Simulation summary

| formula | case | theory | remark | ΔE_el for the reaction [eV] | free energy change of the reaction at 200 °C, 1 bar of each gas [eV] | free energy change of the reaction at 300 °C, 1 bar of each gas [eV] | free energy change of the reaction at 400 °C, 1 bar of each gas [eV] |
|---|---|---|---|---|---|---|---|
| reaction Mo((CH3)3CN)2(N(CH3)2)2(g) + 2 NH3(g) → MoN(s) + 2 CH3C(CH2)CH3(g) + 4 HCN(g) + 8 H2(g) + 1/2 N2(g) | - | optB88-vdW//rev-vdW-DF2 | this method missed its lab check, putting depositions too far uphill | 9.20 | -0.40 | -1.96 | -3.55 |
| the reaction ScCp3(g) + 1/2 Si2Cl6(g) + 3 H2(g) → ScSi(s) + 3 CpH(g) + 3 HCl(g) | - | optB88-vdW//rev-vdW-DF2 | this method missed its lab check, putting depositions too far uphill | 4.05 | 2.76 | 2.47 | 2.20 |
| the reaction Rh(CH2CHCHCH2)Cp(g) + 9 HCOOH(g) → Rh(s) + 18 CO(g) + 29/2 H2(g) | - | RPBE//rev-vdW-DF2 | this method missed its lab check, putting depositions too far uphill | 17.93 | -0.69 | -3.79 | -6.92 |
| reaction Zr(N(CH3)2)3Cp(g) + 4 AlH3(N(CH3)3)(g) → ZrAl3(s) + AlCp(g) + 4 N(CH3)3(g) + 3 CH3NCH2(g) + 15/2 H2(g) | - | optB88-vdW//rev-vdW-DF2 | this method missed its lab check, putting depositions too far uphill | 5.84 | -1.39 | -2.73 | -4.08 |
| reaction Pt(acac)2(g) + 3/2 SiH4(g) → Pt(s) + 3/2 SiH3OC(CH3)(CHC(CH3)(O))(g) + 1/2 CH3C(CH2)OH(g) + 1/4 C2H4(g) + 1/2 HCHO(g) | acac: acetylacetonate | r2SCAN+rVV10//rev-vdW-DF2 | this method missed its lab check, putting depositions too far uphill | -1.17 | -1.54 | -1.63 | -1.72 |
| reaction MoH2Cp2(g) + 13 O2(g) → Mo(s) + 10 CO2(g) + 6 H2O(g) | - | RPBE//rev-vdW-DF2 | this method missed its lab check, putting depositions too far uphill | -54.31 | -54.94 | -55.18 | -55.43 |
| the reaction Ni(dmap)2(g) + 3 SiH2Cl2(g) → NiSi(s) + Hdmap(g) + CH3N(CH3)CH2C(CH3)O(g) + 2 SiHCl3(g) + 2 H2(g) | Hdmap: 1-dimethylamino-2-propanol, dmap: 1-dimethylamino-2-propoxide | RPBE//rev-vdW-DF2 | this method missed its lab check, putting depositions too far uphill | -1.52 | -3.19 | -3.50 | -3.82 |
| the reaction MoBr4(g) + 10/3 SiH3N(CH3)2(g) → MoSi2(s) + 4/3 SiHBr3(g) + 10/3 CH3NCH2(g) + 6 H2(g) | - | rev-vdW-DF2 | this method missed its lab check, putting depositions too far uphill | 0.90 | -3.32 | -4.05 | -4.78 |
| reaction Hf(CH3O)(MeCp)2(CH3)(g) + 1/3 Si3H8(g) → HfSi(s) + 2 cyclo[C(CH2)CHCHCHCH](g) + HCHO(g) + 7/3 H2(g) + CH4(g) | - | RPBE//rev-vdW-DF2 | this method missed its lab check, putting depositions too far uphill | 3.92 | 0.26 | -0.39 | -1.04 |
| reaction 1/2 [Cu(Me-amd)]2(g) → Cu(s) + 1/2 HMe-amd(g) + 1/2 CH3CHNCH3(g) + 1/2 HCN(g) | HMe-amd: N,N'-dimethylacetamidine, Me-amd: N,N'-dimethylacetamidinate | optB88-vdW//rev-vdW-DF2 | this method missed its lab check, putting depositions too far uphill | 0.38 | -0.53 | -0.71 | -0.88 |
| reaction 60/13 ZrAl3(s) + [Al(N(CH3)2)3]2(g) → 32/13 Al4C3(s) + 6 AlN(s) + 60/13 ZrC(s) + 18 H2(g) | - | r2SCAN+rVV10//rev-vdW-DF2 | this method missed its lab check, putting depositions too far uphill | -13.19 | -26.04 | -27.84 | -29.70 |
| the reaction Ru(cymene)(chd)(g) + 69/4 O2(g) → Ru(s) + 16 CO2(g) + 17/2 H2(g) + 5/2 H2O(g) | chd: 1,3-cyclohexadiene, cymene: p-cymene | rev-vdW-DF2 | this method missed its lab check, putting depositions too far uphill | -67.82 | -73.85 | -74.88 | -75.93 |